Calculated properties

r2SCAN+rVV10 gives a zero-bias junction of w-Al₀.₈₆Sc₀.₁₄N(0001) with N-terminated TaN(111) on both sides (8 cation layers thick, ordered alloy with zigzag minority-cation chains, rock-salt TaN strained to match the film, abrupt single-domain model, interface with the polarization pointing away from it) (remark: not checked against measurements; an electrode reconstructed) an areal density of contacts from the film's N to the electrode's Ta of 8.2 per nm², a shortest length of contacts from the film's N to the electrode's Ta of 2.00 Å, a mean length of contacts from the film's N to the electrode's Ta of 2.15 Å, an areal density of contacts from the film's Al to the electrode's Ta of 11.5 per nm², a shortest length of contacts from the film's Al to the electrode's Ta of 2.65 Å and a mean length of contacts from the film's Al to the electrode's Ta of 3.06 Å.